Calculated properties

Sr₂TiFeO₆ in Fm-3m, +3% uniaxial deformation along [110] | vdW-DF2 | volume 12.7 Å³ per atom